First-principles data

Compound	Space group	Case	Method	Remark	E_vac − EF [eV]
(1 1 0)-oriented HfTa4Ir5 surface	No. 123	film thickness 8.1 Å	PBEsol	-	4.57
TaAs	P63/mmc	(11-20) surface, 10.0 Å film	r2SCAN+D3(BJ)-ATM	-	4.41
(1 1 0)-oriented Hf5CoZn4 surface	No. 123	film thickness 4.6 Å	LDA	-	3.77
V2FePt3	-	(010) film, about 11 Å thick ({110} on the underlying tetragonal axes), with Co for the outermost Pt	PBEsol	doubtful	4.30
(0 1 0)-oriented La2NiAu2 surface	No. 12	film thickness 6.0 Å	r2SCAN	-	3.22
(1 1 0)-oriented IrCu surface	No. 129	film thickness 7.7 Å	r2SCAN	-	5.20
(11-20)-oriented TaMoSi2C4 surface	No. 156	film thickness 7.8 Å	TM	-	4.45
(1 1 0)-oriented RuH surface	No. 225	film thickness 9.8 Å	r2SCAN+SOC	-	4.41
(1 0 0)-oriented SrZn3 surface	No. 59	film thickness 10.7 Å	HISS	-	3.55
(1 0 1)-oriented TiPd3Zn2 surface	No. 123	film thickness 11.0 Å	HSE06	-	4.18
PdAl	-	(110) film, about 10 Å thick, with In for the outermost Al	PBEsol	-	4.47
(11-20)-oriented Zr4SnC2Sb surface	No. 187	film thickness 5.1 Å	LDA	-	3.87